MoO2-type technetium(IV) oxide | DFT (r2SCAN) (remark: With all its spins parallel, the crystal lies 119 meV per spin above this order in r2SCAN, which is far less than in the model. So its spins don't follow the model, and none of these values can be relied on) | average technetium spin moment with its induced spin polarisation included: 1.92 μ_B
barium manganese bromide BaMnBr4 (I41/amd) | r2SCAN+U+rVV10 | average manganese spin moment with its induced spin polarisation included: 5 μ_B
Hf6MnSn2 (P-62m) | DFT (r2SCAN) | average manganese spin moment with its induced spin polarisation included: 2.7 μ_B
intermetallic HfCuAu (I4mm) | DFT (r2SCAN) | average hafnium spin moment with its induced spin polarisation included: 0.30 μ_B